First-principles data

formula & symmetry & functional & result \\
\hline
Ti4H7F & P-43m, No. 215 & SevenNet-0 (machine-learned potential) & ω_max(Γ) of the simulation cell 806.8 cm^-1; energy relative to the composition-weighted average of TiH2 and TiF2 in their Fm-3m forms 27.45 meV per atom \\
AlGa2As2P & F222, No. 22 & SevenNet-0 (machine-learned potential) & ω_max(Γ) of the simulation cell 255.7 cm^-1 \\
Zr4Hf2CO2 & C2/m, No. 12 & SevenNet-0 (machine-learned potential) & ω_max(Γ) of the simulation cell 549.0 cm^-1; energy relative to the composition-weighted average of Zr6CO2 and Hf6CO2 in their P-31m forms -20.05 meV per atom \\
Fr9BiSb2 & Immm & DFT-PBEsol & ω_max(Γ) of the simulation cell 64.17 cm^-1; energy relative to the composition-weighted average of Fr3Bi and Fr3Sb in their Fm-3m forms 0.257 meV per atom \\
PdPt2Pb7 & Fmm2 & EAM (force field) & ω_max(Γ) of the simulation cell 119.9 cm^-1 \\
Cu2PdNi5Mg8 & P2/m, No. 10 & EAM (force field) & ω_max(Γ) of the simulation cell 338.6 cm^-1 \\
TiNbPd14 & Cmmm & DFT-PBEsol & ω_max(Γ) of the simulation cell 240.1 cm^-1; energy relative to the composition-weighted average of TiPd7 and NbPd7 in their I4/mmm forms -2.948 meV per atom \\
MnCuCs2I2Cl4 & Fmmm, No. 69 & DFT-PBEsol & ω_max(Γ) of the simulation cell 331.4 cm^-1; largest atomic spin magnetic moment 3.863 μB \\
Ti2N2S & Cmc21, No. 36 & DFT-r2SCAN & ω_max(Γ) of the simulation cell 787.5 cm^-1 \\
SbVO4 & I41/a, No. 88 & PET-MAD-S 1.6 (machine-learned potential) & ω_max(Γ) of the simulation cell 753.7 cm^-1 \\
Ga4Ge2SeS & I-4, No. 82 & optB88-vdW & ω_max(Γ) of the simulation cell 292.3 cm^-1 \\
Zn8N4H3F & C222, No. 21 & PET-MAD-S 1.6 (machine-learned potential) & ω_max(Γ) of the simulation cell 957.0 cm^-1 \\